Task: estimate the r2SCAN result for Ag4Zn2Br3Cl5 in P-43m.
Answer: net magnetization 0.00 μB per atom